crystal; space group; system; method; remark; result
C monomer on Pd(111); -; -; transition-state theory on r²SCAN+rVV10 with PBEsol's prefactor; "this method missed its lab check on barriers; the slab's magnetism may be an artefact"; "per-path rate constant for hopping in the lowest-barrier direction at 25 °C 200 s⁻¹; per-path rate constant for hopping in the lowest-barrier direction at 100 °C 29000 s⁻¹; per-path rate constant for hopping in the lowest-barrier direction at 250 °C 9e+06 s⁻¹"
originally bare wurtzite ZnO(10-10) on which O has been replaced by 2 F at 0.7 per nm²; -; recoil ejection of ZnF from the surface, one trajectory at a recoil energy of 8.314 eV, collective outward-normal kick to ZnF including bridging ligands, 2 Zn-O, 1 Zn-F and 1 F-Zn surface bonds, Zn 1.36 Å below the highest atom, 1.34 nm² cell, 0 K; r²SCAN molecular dynamics; -; "ZnF kinetic energy perpendicular to the surface at 13.54 fs 7.13 eV; ZnF kinetic energy perpendicular to the surface at 24.92 fs 5.55 eV; ZnF kinetic energy perpendicular to the surface at 40.88 fs 3.71 eV; ZnF kinetic energy perpendicular to the surface at 62.09 fs 2.01 eV; ZnF kinetic energy perpendicular to the surface at 88.87 fs 0.97 eV; ZnF kinetic energy perpendicular to the surface at 124.86 fs 0.73 eV"
reaction SiH3N(CH3)2(g) + Si2Cl6(g) → CH3N(CH3)SiH2SiCl3(g) + SiHCl3(g); -; -; transition-state theory with Eckart tunneling on ωB97M-V//ωB97X-D3(BJ); not checked against measurements; "base-10 logarithm of the high-pressure-limit probability of reaction per collision at 100 °C -34.8; base-10 logarithm of the high-pressure-limit probability of reaction per collision at 200 °C -28.8; base-10 logarithm of the high-pressure-limit probability of reaction per collision at 300 °C -24.8; base-10 logarithm of the high-pressure-limit probability of reaction per collision at 400 °C -22.0"
S substituting for one Si atom at a depth of 2.6 Å in Si/Ti-terminated Ti5Si3(0001); -; -; rev-vdW-DF2; -; "perpendicular height of sulfur measured from the outermost atoms of the clean surface -2.62 Å; off-site displacement of S 0.09 Å; S–Ti NN distance 2.51 Å; QTAIM charge of S -1.56 e; maximum host-atom displacement 0.10 Å"
gaseous Ru(C6H6)(chd); -; name: (benzene)(1,3-cyclohexadiene)ruthenium; G0W0@ωB97X-D3(BJ)//ωB97X-D3(BJ); not checked against measurements; "binding energy of the occupied level numbered 19 from the HOMO, degenerate sets counted once 16.4 eV; binding energy of the occupied level numbered 20 from the HOMO, degenerate sets counted once 17.9 eV; binding energy of the occupied level numbered 21 from the HOMO, degenerate sets counted once 18.8 eV; binding energy of the occupied level numbered 22 from the HOMO, degenerate sets counted once 19.3 eV; binding energy of the occupied level numbered 23 from the HOMO, degenerate sets counted once 20.0 eV; binding energy of the occupied level numbered 24 from the HOMO, degenerate sets counted once 22.4 eV"
clean InP(110); -; "reaction Bi(CH3)3(g) → Bi(CH3)2* + CH3* (dissociative adsorption; Bi(CH3)2 goes to the P atom and CH3 to the In atom) at two bonded surface atoms (bare In and bare P), 1.47 nm² cell"; rev-vdW-DF2//r²SCAN+rVV10; not checked against measurements; "adsorption energy E_ads of the reactant (negative = exothermic) -0.78 eV; product energy relative to the isolated reactants -1.31 eV"
the reaction CH3CH2I* → C2H5* + I* on Rh(111) precovered with 6.0 Cl per nm²; -; 1.01 nm² cell; harmonic transition-state theory on rev-vdW-DF2; "this method missed its lab check on clean surfaces' barriers; any barrier to entering the layer is left out"; log10 γ (reaction probability per gas-phase collision with the surface, no blocking by the layer, 300 °C) -3.2
beta-Ga2O3; C2/m; Bi on Ga's site, on the Ga site with 6 O neighbours at a mean 2.00 Å, net spin 0 μB at charge +2 and 1 μB at charge +1; HSE06; "the host also self-traps holes; such energies were too low in their lab check"; "vertical emission energy for radiative hole capture at charge state +1 0.84 eV; vertical photoionisation energy for hole release from charge state +2 3.26 eV"
Al3YN4; Cm, #8; substitutional Cd impurity at the Y site (Cd_Y), atomically ordered alloy; r²SCAN; "the spin is unsure; this charge state isn't settled"; "on-site magnetic moment of Cd in the +2 charge state, integrated over the PAW sphere 0.03 μ_B; on-site magnetic moment of Cd in the 0 charge state, integrated over the PAW sphere 0.04 μ_B"
amorphous In-Ga-Zn-O (In:Ga:Zn = 2:1:1); -; "O atom (bonded to 1 In, 1 Ga and 1 Zn; to 2 In, 1 Ga and 1 Zn without the defect; 2.62 Å from the defect) at an O vacancy with one H 3.7 Å away (charge -1; as H on metal; the missing O was bonded to 1 In, 1 Ga and 1 Zn; the metals nearest to the vacant site are In at 2.2 Å, In at 2.6 Å, Ga at 3.3 Å, Zn at 3.6 Å and Ga at 3.8 Å)"; r²SCAN; "not checked against measurements; a learned potential made the glass; it may ionize in a larger cell; metals trap two of the electrons, and in HSE06 such forms are almost never as stable as charge +1; includes a lasting rearrangement of the glass; without the cell's charged background, about 0.2 eV higher per unit of positive charge; with the core hole its sign may differ"; "initial-state oxygen 1s core-electron binding energy minus its mean value in the film without defects -0.46 eV; initial-state oxygen 1s core-electron binding energy minus that of the same atom without the defect 0.00 eV"
amorphous In-Ga-Zn-O (In:Ga:Zn = 1:4:1); -; "O atom (bonded to 1 In, 1 Ga and 1 Zn; 3.11 Å from the defect) at an O vacancy holding one H (charge +1; as H on metal; the missing O was bonded to 1 In, 1 Ga and 2 Zn; nearest metals Zn at 1.9 Å, Zn at 1.9 Å, In at 2.2 Å, Ga at 2.5 Å and Ga at 3.6 Å)"; r²SCAN; "such values missed their lab check; a learned potential made the glass"; "oxygen-17 quadrupolar coupling C_Q 4.95 MHz; quadrupolar asymmetry parameter η_Q 0.29"
GaN; -; substitutional As impurity at the N site complexed with a substitutional P impurity at the N site (As_N–P_N), charge +1, spin 1/2, about C1 symmetry, nucleus: Ga with 2 N at 1.87 Å, 1 P at 2.23 Å and 1 As at 2.30 Å, 2.3 Å from the atom with the most spin; r²SCAN on HSE06 geometries; the sign means little, as η is near 1; C_Q(⁶⁹Ga) 35.1 MHz
interstitial W in amorphous Si4O5N2; -; net charge +1, Fermi energy at midgap, cell average over ground-state sites; r²SCAN+rVV10 on r²SCAN geometries; "not checked against measurements; a learned potential made the glass"; "insertion energy relative to bulk W 4.54 eV; solution energy (atomic W reference) -3.81 eV"
zircon (ZrSiO4); -; substitutional Al impurity at the Si site complexed with a substitutional F impurity at the O site (Al_Si–F_O), lowest-energy configuration for each charge state; DD-r²SCAN; not checked against measurements; "trace of the relaxation volume tensor for q = -1, E_F at the VBM 9.3 Å³; trace of the relaxation volume tensor for q = -1, E_F at the CBM 5.0 Å³"
amorphous In-Ga-Zn-O (In:Ga:Zn = 2:1:3); -; 24 In atoms, defect-free, melt-quenched sample 7; r²SCAN; "not checked against measurements; a learned potential made the glass"; "mean In 1s core-level binding-energy shift in the initial-state approximation for the 13 sites bonded to 5 O, with respect to the mean of all In sites -0.01 eV; mean In 1s core-level binding-energy shift in the initial-state approximation for the 11 sites bonded to 6 O, with respect to the mean of all In sites 0.01 eV"
aqueous HF/H3PO4 etching of the Si-O bond of Si(OH)F2-OH; -; 3 extra explicit H2O, [preassociated etchant] = 1 M, associative mechanism; ωB97M-V/SMD//B3LYP-D4; "this method missed its lab check; a structure keeps a stray imaginary mode"; TS3 electronic energy (Si-O bond breaks, vs. free reactants) -44.3 kJ/mol
gaseous Al(C5Me5)Me; -; name: methyl(pentamethylcyclopentadienyl)aluminium; binary-encounter-Bethe (BEB) theory on G0W0 levels//ωB97X-D3(BJ); this method missed its lab check; peak value of the total electron ionisation cross-section Q_ion 34.2 Å²
Al2O3; R-3c, #167; (01-11) face, corundum-type structure, 11.8 Å slab, relaxed in the 1×1 cell, a corrugated cut whose sides interlock by 0.44 Å, with O outermost on both sides, for the outermost O atom; r²SCAN; may depend on the slab's thickness; "outward relaxation relative to the bulk-terminated position -0.04 Å; lateral displacement relative to the bulk-terminated position 0.06 Å; Bader effective charge Q -1.64 e; closest O-Al contact 1.724 Å"
Th diffusion along the Σ5 (001) twist grain boundary in fcc Ir; -; -; RPBE; the same calculation in r2SCAN missed its lab check; "E_m of the Th–vacancy complex on Ir sites, ∥ [310] 4.09 eV; E_m of the Th–vacancy complex on Ir sites, ∥ [-130] 4.09 eV"
amorphous In-Ga-Zn-O (In:Ga:Zn = 5:1:3); -; "Zn atom (bonded to 5 O; 3.73 Å from the defect) at an O vacancy holding one H (charge -1; as H on metal; the missing O was bonded to 2 In and 2 Zn; nearest metals Zn at 1.7 Å, Zn at 2.0 Å, In at 2.3 Å, In at 2.4 Å and Ga at 3.5 Å)"; HSE06 on r²SCAN geometries; "such values missed their lab check; a learned potential made the glass; it may ionize in a larger cell; metals trap two of the electrons, and in HSE06 such forms are almost never as stable as charge +1"; electric quadrupole interaction constant C_Q(⁶⁷Zn) 18.8 MHz
amorphous In2O3; -; "In atom (neighbours O at 2.16, 2.19, 2.21, 2.24 and 2.36 Å; H at 1.94 Å; nearest metal In at 2.96 Å; 1.94 Å from the defect) at interstitial H (charge -1; as H on metal; nearest metals In at 1.9 Å, In at 2.1 Å, In at 2.9 Å, In at 3.3 Å and In at 3.4 Å)"; r²SCAN; "such values missed their lab check, which had only other elements; a learned potential made the glass; usually not the lowest form at this charge"; "QCC C_Q for In-115 205 MHz; quadrupolar asymmetry parameter η_Q 0.71"
one Pb atom on free-standing monolayer h-BN with a four-atom hole (one N and its three neighbours) whose 6 rim atoms are replaced by O; -; where it lands, in a periodic sheet of 68 atoms; HSE06+rVV10 on r²SCAN+rVV10 geometries; -; "highest occupied eigenvalue aligned to the electrostatic vacuum potential on the atom's side -3.72 eV; bottom empty electronic level, measured from the vacuum level on the side where the atom sits -2.14 eV"
gas-phase dissociative electron attachment e⁻ + CoCp(vtms) → Co(vtms)⁻ + Cp; -; vtms: vinyltrimethylsilane; B2GP-PLYP-D3(BJ)//ωB97X-D3(BJ); "not checked against measurements; spin-contaminated; a ground state's spin is unsure"; 0 K thermochemical threshold energy 3.72 eV
AlN; -; substitutional Li impurity at the Al site complexed with a substitutional S impurity at the N site (Li_Al–S_N), charge +1, spin 1, about Cs symmetry, nucleus: Al with 4 N at 1.88 to 1.90 Å, 4.62 Å from the atom with the most spin, mean of 2 alike; r²SCAN on HSE06 geometries; the isotropic part lacks core polarization; "isotropic ²⁷Al HFCC 1.70 MHz; ²⁷Al anisotropic hyperfine constant b (A∥ = a + 2b) 0.51 MHz"